orthorhombic InSc2Se4 [Cmcm, No. 63] by r²SCAN => ΔHf -1.49 eV per atom
monoclinic SiSe2O6 [P21/c, No. 14] by r²SCAN => density ρ 4.31 g/cm3, energy relative to the most stable decomposition products 54 meV atom⁻¹, E_coh 4.40 eV per atom
Cr3Te2Se2 [P-3m1] by r²SCAN+rVV10 => density ρ 6.04 g/cm3, energy relative to the most stable decomposition products 58 meV atom⁻¹, E_coh 3.66 eV per atom, Fermi-level density of states 0.36 per eV per atom
orthorhombic Cu2Ge [Pnma, No. 62] by linear response in r²SCAN => electron-phonon coupling parameter λel-ph 0.58
cubic AgMgLi2 [Fm-3m, No. 225] by r²SCAN => K0 36 GPa
orthorhombic Nb3SrO8 [Amm2, No. 38] by r²SCAN, from the optical spectrum => conduction-electron plasma energy 2.67 eV
Fe5Ir3 [Cmmm] by r²SCAN => ΔHf -0.17 eV per atom
triclinic BeSi7B55As7 [P1, No. 1] by r²SCAN+rVV10 => G-modulus 164 GPa, elastic modulus (E) 378 GPa
tetragonal TiSr3Sb [P4/nmm, No. 129] by r²SCAN => ΔHf -0.44 eV per atom
triclinic Cu4PbSrO4 [P-1, No. 2] by r²SCAN+U => density ρ 6.75 g/cm3, energy relative to the most stable decomposition products 23 meV atom⁻¹
rhombohedral Au12Pd5La2 [R-3m, No. 166] by r²SCAN with the coupling to phonons => r2SCAN Sommerfeld coefficient 20.18 mJ/(mol K²)
tetragonal ZnAg2Pd3 [P4/mmm, No. 123] by r²SCAN => ΔHf -0.27 eV per atom